DFT results

When K2HI (space group Pnma, orthorhombic) is calculated with r2SCAN+rVV10, the rms displacement along one axis at 298 K (K) is 0.177 Å, the rms displacement along one axis at 298 K (H) is 0.210 Å and the rms displacement along one axis at 298 K (I) is 0.171 Å.
When Sr2NiTeO6 (space group P21/c, monoclinic) is calculated with r2SCAN+U, the rms displacement along one axis at 298 K (Sr) is 0.082 Å, the rms displacement along one axis at 298 K (Ni) is 0.067 Å, the rms displacement along one axis at 298 K (Te) is 0.053 Å and the rms displacement along one axis at 298 K (O) is 0.092 Å.
We ran r²SCAN on the lanthanum iron indium sulfide La3FeInS7 (space group P63, hexagonal) and found that its rms displacement along one axis at 298 K (La) is 0.101 Å, its rms displacement along one axis at 298 K (Fe) is 0.115 Å, its rms displacement along one axis at 298 K (In) is 0.105 Å and its rms displacement along one axis at 298 K (S) is 0.103 Å.
When AlPoBr (space group P21/c, monoclinic) is calculated with r2SCAN+rVV10, the rms displacement along one axis at 298 K (Al) is 0.141 Å, the rms displacement along one axis at 298 K (Po) is 0.138 Å and the rms displacement along one axis at 298 K (Br) is 0.180 Å.